Calculated properties

PET-MAD, anharmonic (SCPH), on a structure that the potential relaxed and DFT didn't gives AgPbSbSe$_3$ [P3m1] (temperature: 600) a lowest static phonon frequency in the supercell at 600 K (SCPH, machine-learned potential) of -24 cm-1, a SCPH static frequency of the lowest cell-doubling phonon at 600 K with an MLIP of -24 cm-1, a static frequency of the lowest-lying zone-centre optic mode at 600 K by SCPH with a machine-learning interatomic potential of 37 cm-1, a static SCPH frequency of the lowest zone-center optical mode (when polar) at 600 K using an MLIP of 37 cm-1, a lattice anharmonicity σ for thermal plus zero-point displacements at 600 K by SCPH with a machine-learning force field of 0.58 and a mean atomic volume at 600 K by SCPH with a machine-learned force field (MLFF) of 26.97 Å3/atom.

PET-MAD, anharmonic (SCPH), on a structure that the potential relaxed and DFT didn't predicts that KNbWO$_6$ [F-43m] (temperature: 600) has a lowest static phonon frequency in the supercell at 600 K (SCPH, machine-learned potential) of 23 cm-1, a SCPH static frequency of the lowest cell-doubling phonon at 600 K with an MLIP of 23 cm-1, a static frequency of the lowest-lying zone-centre optic mode at 600 K by SCPH with a machine-learning interatomic potential of 72 cm-1, a static SCPH frequency of the lowest zone-center optical mode (when polar) at 600 K using an MLIP of 72 cm-1, a lattice anharmonicity σ for thermal plus zero-point displacements at 600 K by SCPH with a machine-learning force field of 0.61 and a mean atomic volume at 600 K by SCPH with a machine-learned force field (MLFF) of 13.41 Å3/atom.